DFT results

crystal & symmetry & method & resistivity–mean free path product along the worst axis [×10⁻¹⁶ Ω m²] \\
\hline
ScHf & R-3m, #166 & DFT (r2SCAN) & 101 \\
ZnGaAl$_{5}$ & P4/mmm, #123 & DFT (r2SCAN) & 8.33 \\
V$_{6}$C$_{3}$N & R3, #146 & DFT (r2SCAN) & 15.4 \\
Zr$_{3}$Rh$_{2}$PdZnIn$_{2}$ & Amm2, #38 & DFT (r2SCAN) & 36.4 \\